DFT results

With r2SCAN+rVV10, we obtain for YNiSb(110) on a TiO₂(110) [P4₂/mnm] substrate a work of separation of 1.57 J/m², a shortest distance across of 2.11 Å and an interface dipole of -1.19 eV. Calculations on P-6m2 LiPd(10-11) on P63/mmc Ru(10-11) with r2SCAN+rVV10 yield a work of separation of 3.78 J/m², a shortest distance across of 2.71 Å and a contact potential of -1.31 eV. With r2SCAN+rVV10, we obtain for R-3m MgAl2Se4(0001) on R-3m RbLaO2(0001) a work of separation of 0.182 J/m², a shortest distance across of 3.78 Å and an interface dipole of 1.26 eV. With r2SCAN+rVV10, we obtain for Pm-3m HoRh(110) on F-43m TiNiSn(110) (remark: this method failed a lab check: work of separation) a work of separation of 3.13 J/m². Calculations on the AgMg(110)/SrO(110) (rock salt type) interface with r2SCAN+rVV10 (remark: this method failed a lab check: a work of adhesion's change between two substrates) yield a work of separation of 1.38 J/m², a work of adhesion (at most twice the metal's surface energy) of 1.38 J/m² and a contact angle of 74.5 degrees. Calculations on PtGe₂(110) on a TiSi(110) substrate with r2SCAN+rVV10 yield a work of separation of 2.08 J/m², a shortest distance across of 2.45 Å and a contact potential of 0.344 eV. Calculations on P63/mmc Hf3Al3C5(0001) on P-6m2 WC(10-10), fit 3 with r2SCAN+rVV10 yield a work of separation of 3.99 J/m², a shortest distance across of 1.99 Å and a contact potential of -2.59 eV. Calculations on Sb(0001) on a hexagonal MoS₂(0001) substrate with r2SCAN+rVV10 (remark: this method failed a lab check: work of separation) yield a work of separation of 0.280 J/m².